At the r2SCAN level, triclinic HgB4O6F2 [P-1, no. 2] shows an in-plane electron mass of 0.95 m0, an electron density-of-states effective mass of 1.1 m0, a conduction-band effective DOS at 300 K of 2.9e+19 cm⁻³, an energy separation to the next conduction band of 0.35 eV, a hole effective mass mh* of 5.2 m0 and a hole mass mh along the layers of 4.0 m0. According to r2SCAN+rVV10, triclinic RbSbH2Br8 [P-1, no. 2] has an in-plane electron mass of 4.4 m0, an electron density-of-states effective mass of 4.5 m0, a conduction-band effective DOS at 300 K of 2.4e+20 cm⁻³, an energy separation to the next conduction band of 3.30 eV, a hole effective mass mh* of 2.7 m0 and a hole mass mh along the layers of 3.5 m0. At the r2SCAN+rVV10 level, monoclinic InSbSe [Cm, no. 8] shows an in-plane electron mass of 0.18 m0, an electron density-of-states effective mass of 0.34 m0, a conduction-band effective DOS at 300 K of 5e+18 cm⁻³, an energy separation to the next conduction band of 0.84 eV, a hole effective mass mh* of 0.50 m0 and a hole mass mh along the layers of 1.2 m0. According to r2SCAN+U+rVV10, C14H28CoNa2O20 [P-1] has an in-plane electron mass of 36 m0, an electron density-of-states effective mass of 9.1 m0, a conduction-band effective DOS at 300 K of 6.9e+20 cm⁻³, an energy distance to the next-lowest conduction band with the same spin orientation of 0.73 eV, a spin splitting between the conduction band edges of 0.02 eV and a hole effective mass mh* of 7.6 m0. At the r2SCAN+rVV10 level, monoclinic Bi3Te4O10Cl5 [C2/m, no. 12] shows an in-plane electron mass of 0.51 m0, an electron density-of-states effective mass of 1.7 m0, a conduction-band effective DOS at 300 K of 5.7e+19 cm⁻³, an energy separation to the next conduction band of 0.64 eV, a hole effective mass mh* of 2.3 m0 and a hole mass mh along the layers of 1.5 m0. According to r2SCAN+rVV10, monoclinic RbTaOI4 [C2, no. 5] has an in-plane electron mass of 1.2 m0, an electron density-of-states effective mass of 2.5 m0, a conduction-band effective DOS at 300 K of 9.6e+19 cm⁻³, an energy separation to the next conduction band of 0.74 eV, a hole effective mass mh* of 0.95 m0 and a hole mass mh along the layers of 0.68 m0. At the r2SCAN+rVV10 level, Cu2As4S3Cl2 [P21/m] shows an in-plane electron mass of 1.4 m0, an electron density-of-states effective mass of 1.6 m0, a conduction-band effective DOS at 300 K of 5.2e+19 cm⁻³, an energy separation to the next conduction band of 0.22 eV, a hole effective mass mh* of 4.5 m0 and a hole mass mh along the layers of 3.9 m0. According to r2SCAN+rVV10, AgReCl6 [C2/m] has an in-plane electron mass of 14 m0, an electron density-of-states effective mass of 9.3 m0, a conduction-band effective DOS at 300 K of 7.1e+20 cm⁻³, an energy distance to the next-lowest conduction band with the same spin orientation of 0.68 eV, a hole effective mass mh* of 2.3 m0 and a hole mass mh along the layers of 1.8 m0.